First-principles data

Sn2BiTaO6 (No. 148); r2SCAN; average volume per atom 15 Å3/atom